First-principles data

| compound | system | method | remark | quadrupole coupling C_Q of ¹¹⁵In [MHz] | field-gradient asymmetry η |
|---|---|---|---|---|---|
| low-density a-InGaZnO4 (ρ = 4.75 g/cm³) | In atom (neighbours O at 2.09, 2.16, 2.19 and 2.27 Å; H at 1.79 Å; nearest metal Ga at 2.99 Å; 1.79 Å from the defect) at an O vacancy holding two H (charge 0; as two H on metals; the missing O was bonded to 2 In, 1 Ga and 1 Zn; nearest metals In at 2.0 Å, Ga at 2.3 Å, In at 2.5 Å, Zn at 2.5 Å and Zn at 3.4 Å) | r2SCAN | such values missed their lab check, which had only other elements; a learned potential made the glass | 189 | 0.73 |